DFT results

Formula  Space group  Case  Theory  Remark  Result
α-cristobalite SiO2(101) with 4.9 single silanols per nm²  -  band of the antisymmetric N-C stretch of CH3 bonded to N (mixed with the rock of CH3 bonded to N; one mode per cell) at the reacting site after the step O-H* + SiMe2(NMe2)2 → O-SiMe2(NMe2)* + HNMe2, 1.6 nm² cell  rev-vdW-DF2  such values missed their lab check in r2SCAN+rVV10; the product may have lower forms  harmonic wavenumber 1123 cm-1
o-HfO₂  #29  substitutional C impurity at the O site next to a substitutional Zr impurity at the Hf site (C_O–Zr_Hf), charge +1, spin 1/2, on the O site with 4 Hf at a mean 2.18 Å, about C1 symmetry, nucleus: O with 1 C at 1.43 Å, 3 Hf at 2.13 to 2.74 Å and 1 Zr at 2.18 Å, 1.43 Å from the atom with the most spin  HSE06  the electron may be partly the host's own  isotropic ¹⁷O hyperfine coupling a -12.0 MHz; axial ¹⁷O hyperfine coupling b (A∥ = a + 2b) -18.5 MHz; quadrupole coupling eQVzz/h of ¹⁷O -7.90 MHz; field-gradient asymmetry η 0.14; net spin on the atom (in its Voronoi cell) 0.103 electrons; net s spin on the atom (in its PAW sphere) 0.002 electrons
Pd2Si  P-62m  Os on Si's site, the lowest of the inequivalent sites  optB86b-vdW on r²SCAN geometries  not checked against measurements  solution energy (against bulk Os and bulk Si) 4.31 eV
one S atom on free-standing monolayer 1H-MoS2 with two S vacancies, one in each face and as close as they can be  -  -  rev-vdW-DF2 on r²SCAN+rVV10 geometries  r2SCAN+rVV10 missed the one such barrier measured; bonds of the sheet break open; only between two bound sites, not for getting free; assumes that the spin changes freely; leaving the opening costs more; changing places with one of the sheet's atoms may be far easier; partly strain, at r2SCAN+rVV10's lattice constant  barrier to pass through the sheet from where it lands 2.81 eV